Computed values

GW (G0W0@r2SCAN) gives alpha-Pb₃V₂O₈ in C2 a computed E_gap of 4.60 eV.
r2SCAN+rVV10 gives TlH2SCl in Pmma an average net Bader charge per Tl atom of 0.73 e, an average net Bader charge per H atom of 0.06 e, an average net Bader charge per S atom of -0.12 e and an average net Bader charge per Cl atom of -0.72 e.
HSE06 hybrid DFT gives Hf₂Pd₂AlSb in I-42d a computed smallest valence-to-conduction band separation at the same k-point of 0.69 eV, a computed band gap with SOC of 0.67 eV and a computed smallest direct gap including spin–orbit coupling (SOC) of 0.69 eV.
r2SCAN meta-GGA gives La3Ag4Al2 in C2/m a formation energy per atom of -0.35 eV per atom.